Computed values

YB2C2 (space group I4/mcm) was studied in r²SCAN (remark: without LO-TO splitting), where its top zone-centre optical mode equals 1360 cm⁻¹.